{"formula": "amorphous HfO2 surface bearing 6.7 OH groups per nm²", "case": "reaction Hf(NMe2)4 → HfC8H24N4(H)* (in which the surface's O-H bond parts, with what it took from the surface in brackets; Hf(NMe2)4 = tetrakis(dimethylamido)hafnium) at a full inhibitor layer of p-toluidine (bound by toluidine + OH* → C7H8N* + H2O; 4.2 per nm²), 1.19 nm² supercell, gas pressure 10 Pa", "xc": "transition-state theory on r²SCAN+rVV10", "remark": "not checked against measurements; a higher saddle may lie on the way; a product has no bond to the surface, and might desorb; one patch of a glass that a learned potential made; other bonds change too; the product can fall back, so it assumes a further step that takes 1 s; with estimated vibrations", "log10(net TOF / s⁻¹) at 150 °C, without competing reactions": -35.6, "log10(net TOF / s⁻¹) at 250 °C, without competing reactions": -29.9, "log10(net TOF / s⁻¹) at 350 °C, without competing reactions": -27.3}
{"formula": "disordered RuO2 layer on Ru(0001), with 3.8 OH per nm² (a model of ruthenium's native oxide)", "case": "reaction O-[C4H12NSi]* + Ru(EtCp)2 → O-Ru(EtCp)* + [C4H12NSi]EtCp (Ru(EtCp)2 = bis(ethylcyclopentadienyl)ruthenium) at a full inhibitor layer of bis(dimethylamino)dimethylsilane (bound by SiMe2(NMe2)2 + H* → SiC4H12N* + C2H7N; 1.9 per nm²), 1.57 nm² cell, gas at 10 Pa", "xc": "transition-state theory on rev-vdW-DF2//r²SCAN+rVV10", "remark": "not checked against measurements; from a constrained structure, not a true saddle; its electronic state is in doubt; one patch of a glass that a learned potential made; the final products' energy is unknown; with estimated vibrations", "log10(net TOF / s⁻¹) at 150 °C, without competing reactions": -56.7, "log10(net TOF / s⁻¹) at 250 °C, without competing reactions": -46.0, "log10(net TOF / s⁻¹) at 350 °C, without competing reactions": -38.8}
{"formula": "clean Ru(0001) surface", "case": "reaction Ru(tmm)(CO)3 → Ru(tmm)(CO)2* + CO* (Ru(tmm)(CO)3 = tricarbonyl(trimethylenemethane)ruthenium) at a full inhibitor layer of dichlorodimethylsilane (bound by SiMe2Cl2 → SiC2H5Cl2* + ½ H2; 2.5 per nm²), less one molecule per cell,, 1.57 nm² supercell, gas pressure 10 Pa", "xc": "transition-state theory on r²SCAN+rVV10", "remark": "not checked against measurements; the inhibitors move aside, over an unknown barrier; with estimated vibrations", "log10(net TOF / s⁻¹) at 150 °C, without competing reactions": 4.2, "log10(net TOF / s⁻¹) at 250 °C, without competing reactions": 4.2, "log10(net TOF / s⁻¹) at 350 °C, without competing reactions": 4.1}
{"formula": "bare Mo(110)", "case": "reaction Ru(tmm)(CO)3 → C7H5O3Ru* + H* (by C-H scission; Ru(tmm)(CO)3 = tricarbonyl(trimethylenemethane)ruthenium) at a full inhibitor layer of acetic acid (bound by AcOH → C2H3O* + O* + ½ H2; 3.9 per nm²), less one molecule per cell,, 1.54 nm² cell, gas at 10 Pa", "xc": "transition-state theory on optB88-vdW//r²SCAN+rVV10", "remark": "not checked against measurements; assumes that the H is carried off; no path to this product was searched; with estimated vibrations", "log10(net TOF / s⁻¹) at 150 °C, without competing reactions": -5.6, "log10(net TOF / s⁻¹) at 250 °C, without competing reactions": -5.1, "log10(net TOF / s⁻¹) at 350 °C, without competing reactions": -4.7}
{"formula": "W(110)-(2×1)-O (0.5 ML, threefold hollow sites)", "case": "reaction HfCl4 → HfCl3* + Cl* at a full inhibitor layer of (dimethylamino)trimethylsilane (bound by SiMe3(NMe2) → SiC3H9* + C2H6N*; 1.2 per nm²), 1.70 nm² supercell, gas pressure 10 Pa", "xc": "transition-state theory on optB88-vdW//r²SCAN+rVV10", "remark": "not checked against measurements; a higher saddle may lie on the way; no saddle was found; the product can fall back, so it assumes a further step that takes 1 s; the products lie above the transition state; with estimated vibrations", "log10(net TOF / s⁻¹) at 150 °C, without competing reactions": -3.9, "log10(net TOF / s⁻¹) at 250 °C, without competing reactions": -3.2, "log10(net TOF / s⁻¹) at 350 °C, without competing reactions": -3.9}
{"formula": "hydroxylated rutile SnO2(110) with terminal and bridging OH at 4.7 and 4.7 per nm² respectively", "case": "reaction O-H* + MoO2Cl2 → O-MoO2Cl* + HCl at a full inhibitor layer of (dimethylamino)trimethylsilane (bound by SiMe3(NMe2) + H* → SiC3H9* + C2H7N; 2.3 per nm²), less one molecule per cell,, 1.29 nm² supercell, gas pressure 10 Pa", "xc": "transition-state theory on r²SCAN+rVV10", "remark": "not checked against measurements; sensitive to the slab's thickness; with estimated vibrations", "log10(net TOF / s⁻¹) at 250 °C, without competing reactions": 2.8, "log10(net TOF / s⁻¹) at 400 °C, without competing reactions": 2.1, "log10(net TOF / s⁻¹) at 550 °C, without competing reactions": 1.7}
{"formula": "2×1 reconstruction of the Si0.5Ge0.5 (100) surface terminated with one hydrogen per dimerized atom", "case": "reaction Si-H* + SiH3Cl → Si-Cl* + SiH4, 1.22 nm² supercell, gas pressure 10 Pa", "xc": "transition-state theory on r²SCAN+rVV10", "remark": "this method missed its lab check on sticking probabilities; one random arrangement of the alloy; with estimated vibrations", "log10(net TOF / s⁻¹) at 150 °C, without competing reactions": -16.1, "log10(net TOF / s⁻¹) at 250 °C, without competing reactions": -12.8, "log10(net TOF / s⁻¹) at 350 °C, without competing reactions": -10.5, "log10(net TOF / s⁻¹) at 450 °C, without competing reactions": -8.8}
{"formula": "bare TiN(100) surface", "case": "reaction C8H17S* → C8H16 + SH* at a full inhibitor layer of 1-octanethiol (bound by OctSH → C8H17S* + ½ H2; 5.6 per nm²), 1.78 nm² supercell", "xc": "transition-state theory on r²SCAN+rVV10", "remark": "this method missed its lab check on layers' densities and losses; with estimated vibrations", "log10(net TOF / s⁻¹) at 150 °C, without competing reactions": -22.5, "log10(net TOF / s⁻¹) at 250 °C, without competing reactions": -15.6, "log10(net TOF / s⁻¹) at 350 °C, without competing reactions": -10.9, "log10(net TOF / s⁻¹) at 450 °C, without competing reactions": -7.5}